DFT results

Q: What does DFT-r2SCAN give for IrPtCu2 in P4mm?
A: The ΔEf is 0.05 eV/atom.